Task: estimate the DFT-r2SCAN result for Np1 S10 Th4 (space group I4/m, tetragonal).
Answer: E above hull 9 meV atom⁻¹, E_coh per atom 6.06 eV atom⁻¹, crystallographic density D_x 6.73 g/cm3 and spin-orbit-corrected formation energy per atom -2.211 eV atom⁻¹

Q: What does DFT-r2SCAN give for In1 Mg1 Ni1 Pd1 (space group F-43m, cubic)?
A: The shortest Mg–Ni distance is 2.72 Å, the shortest Mg–Pd distance is 2.72 Å and the shortest Ni–In distance is 2.72 Å.

Q: What does r²SCAN shifted to the HSE06 gap+SOC give for Ac1 I1 O1 (space group P4/nmm, tetragonal)?
A: The refractive index at 589 nm (E ⊥ c) is 2.16 and the refractive index n in the crystallographic c direction at λ = 589 nm is 2.10.

Task: estimate the DFT-r2SCAN result for H1 Li2 P1 Se4 (space group Pmn21, orthorhombic).
Answer: calculated minimum direct energy gap 1.94 eV

Q: What does r²SCAN+U+rVV10 give for Cs2NaNiCl6 (space group P-3m1)?
A: The Ni-3d N(E_F) per eV per Ni atom is 0.45 and the Cl-3p N(E_F) per eV per Cl atom is 0.41.

Task: estimate the DFT-r2SCAN result for As2 Ba1 Ir2 (space group C2/c, monoclinic).
Answer: Re(ε) at 633 nm 2.9 and imaginary dielectric function ε_2(633 nm) 14

Task: estimate the DFT-r2SCAN result for Cu1 Fe2 Pd5 (space group I4/mmm, tetragonal).
Answer: ρλ along the worst axis 40.1 ×10⁻¹⁶ Ω m²

Q: What does DFT-r2SCAN give for Mn4 Ru1 V1 (space group C2, monoclinic)?
A: The ρλ along the worst axis is 24.6 ×10⁻¹⁶ Ω m².